Calculated properties

Ti₂Ag₂CoCuAl₂ (P4̄m2) by PET-OMat-S (machine-learned potential) → bulk modulus K 129 GPa
Ta₅W₄Ru (P4/mmm) by PBEsol → bulk modulus K 268 GPa
ZnHfN₂ (P3m1) by r2SCAN → bulk modulus K 201 GPa
Zr₄Ti₂VBi (Amm2) by MACE-MPA-0 (machine-learned potential) → bulk modulus K 88 GPa
Cs₄RbAuO₂S (P4/mmm) by r2SCAN → bulk modulus K 23 GPa
BaCa₂Sn (Cmcm) by HSE06 → bulk modulus K 23 GPa
Al₇As₄Sb₃ (R3) by r2SCAN → bulk modulus K 66 GPa
TaNb2Co2Al7 (Cm) by SevenNet-0 (machine-learned potential) → bulk modulus K 157 GPa
TaCr₃Al₂C₂ (P3m1) by r2SCAN → bulk modulus K 200 GPa
ZnGa₂SnN₄ (Pm) by PET-OMAD-S (machine-learned potential) → bulk modulus K 157 GPa
HgAsSb (P3m1) by PBEsol → bulk modulus K 43 GPa
ordered Mo₀.₅W₀.₅S₁.₂₅Te₀.₇₅ (P3m1) by r2SCAN+rVV10 → bulk modulus K 53 GPa
tetragonal LiYO₂ by MACE-MPA-0 (machine-learned potential) → bulk modulus K 84 GPa
Mg₄Au₃Ge (R3̄m) by PET-MAD-S 1.6 (machine-learned potential) → bulk modulus K 73 GPa
Ag₄CuAl₃ (P2/m) by EAM (force field) → bulk modulus K 110 GPa
K₂ZnGeSe₄ (P4/nbm) by SevenNet-0 (machine-learned potential) → bulk modulus K 19 GPa
PdSi₂ (Fm3̄m) by PET-MAD-S 1.6 (machine-learned potential) → bulk modulus K 130 GPa